Computed values

Q: What does r²SCAN+SOC give for the (001) facet of RhMg₂Ca₈ (C2/m, no. 12) (thickness t = 20.1 Å)?
A: The density of states within about 0.2 eV of the Fermi level is 0.901 states/eV per atom.

Task: estimate the optB88-vdW result for the (100) facet of SnNi₆Te₂ (I4mm, no. 107) (thickness t = 7.5 Å).
Answer: density of states within about 0.2 eV of the Fermi level 0.826 states/eV per atom

Task: estimate the hybrid DFT (HSE06) result for an ultrathin sheet of MnTe₂ (P3̄m1, no. 164) (1 layer thick).
Answer: density of states within about 0.2 eV of the Fermi level 0.341 states/eV per atom, spin polarisation near the Fermi level 73.12 % and largest spin moment on one atom 3.975 μB

Q: What does r²SCAN+SOC give for ScPd2In7 (I4/mmm)?
A: The density of states within about 0.2 eV of the Fermi level is 0.298 states/eV per atom.

Q: What does DFT (PBEsol) give for the (101) facet of Al₂CuSe₄ (I4̄2m, no. 121) (thickness t = 14.3 Å)?
A: The density of states within about 0.2 eV of the Fermi level is 0.634 states/eV per atom.

Q: What does TM give for RuO₂ (C2/m, no. 12)?
A: The density of states within about 0.2 eV of the Fermi level is 0.530 states/eV per atom.

Task: estimate the mBEEF result for a thin (110)-oriented layer of Sc₅GeS₄ (approx. thickness: 12 Å, orientation: {210} (parent cubic basis)).
Answer: density of states within about 0.2 eV of the Fermi level 0.476 states/eV per atom

Q: What does vdW-DF2 give for the (001) facet of Zr₆NO₂ (Pnnm, no. 58) (thickness t = 4.9 Å)?
A: The density of states within about 0.2 eV of the Fermi level is 0.680 states/eV per atom.

Q: What does DFT (PBEsol) give for CaLaCo4As4 (P4/mmm)?
A: The density of states within about 0.2 eV of the Fermi level is 0.613 states/eV per atom, the spin polarisation near the Fermi level is 12.43 %, the shear modulus (Hill average) is 50.24 GPa, the Young's modulus (Hill average) is 130.1 GPa, the elastic constant C11 is 206.5 GPa and the elastic constant C12 is 50.78 GPa.

Q: What does hybrid DFT (HSE06) give for Hf2MoPd (P4/mmm)?
A: The density of states within about 0.2 eV of the Fermi level is 0.530 states/eV per atom and the mean Fermi velocity is 5.203 10⁵ m/s.

Q: What does DFT (PBEsol) give for the (100) facet of Al₅Co₂Hf (I4/mmm, no. 139) (thickness t = 5.9 Å)?
A: The density of states within about 0.2 eV of the Fermi level is 0.923 states/eV per atom.

Q: What does DFT (r2SCAN) give for the (001) surface of Mg5Au6Ga (Immm) (6.9 Å film)?
A: The density of states within about 0.2 eV of the Fermi level is 0.333 states/eV per atom.